Computed values

At the r2SCAN meta-GGA level, the ClLuO<sub>3</sub>Se (010) surface (space group #62) (6.8 Å thin film) shows an ionisation energy of 7.6 eV.
According to HSE06+D3, an atomically thin sheet of strontium diiodide (SrI<sub>2</sub>) (space group #166) (number of layers: 1) has an ionisation energy of 7.6 eV.
At the DFT (PBEsol) level, the Pb<sub>4</sub>Se<sub>2</sub>SnTe<sub>3</sub> (010) surface (space group #8) (8.9 Å thin film) shows an ionisation energy of 4.6 eV.
According to HSE06 hybrid DFT, the (001) surface of BaAu2VSe4 (space group I222) (8.3 Å film) (remark: doubtful: this k-mesh is coarse for a metal) has an ionisation energy of 5.9 eV.
According to DFT (PBEsol), the CdPbS<sub>3</sub>Sn (11-20) surface (space group #156) (4.0 Å thin film) has an ionisation energy of 5.1 eV.
According to r2SCAN+D3(BJ), an atomically thin sheet of yttrium triiodide (YI<sub>3</sub>) (space group #148) (2 ML) has an ionisation energy of 6.8 eV.
According to HSE12, the (100) surface of MgS (space group P42/mnm) (10.2 Å film) has an ionisation energy of 7.6 eV.
According to r2SCAN meta-GGA, the (110) face of lutetium digermanate (Lu<sub>2</sub>Ge<sub>2</sub>O<sub>7</sub>) (space group #12) (10.7 Å thin film) has an ionisation energy of 7.1 eV.
According to PBEsol+D3(BJ), the As<sub>2</sub>MgO<sub>6</sub> (11-20) surface (space group #162) (9.6 Å thin film) has an ionisation energy of 7.6 eV.
At the HSE06 hybrid DFT level, the (10-10) surface of Fr3OI (space group P63/mmc) (21.1 Å film) shows an ionisation energy of 3.9 eV.
According to r2SCAN meta-GGA, the rhombohedral sodium azide (10-10) surface (6.3 Å thin film) has an ionisation energy of 5.3 eV.
At the r2SCAN+D4 level, the BeS<sub>2</sub>Zn (010) surface (space group #8) (5.4 Å thin film) shows an ionisation energy of 6.5 eV.
Measurements on CdSe (wurtzite, P63mc) find an ionisation energy of 6.62 eV ((110) face, photothreshold). According to DFT-LDA, the zinc-blende cadmium(II) selenide (110) surface (space group #216) (10.8 Å thin film) has an ionisation energy of 5.9 eV.
At the HSE06 hybrid DFT level, a sheet of MoO2Cl2 (space group Cc) (1 layer) shows an ionisation energy of 9.0 eV.
According to r2SCAN+D3(BJ), an atomically thin sheet of SSb<sub>6</sub>Se<sub>3</sub>Te<sub>5</sub> (space group #8) (2 ML) (remark: doubtful) has an ionisation energy of 5.0 eV.
At the HSE03 level, the AsB<sub>4</sub>P<sub>2</sub>Sb (010) surface (space group #8) (8.4 Å thin film) shows an ionisation energy of 5.6 eV.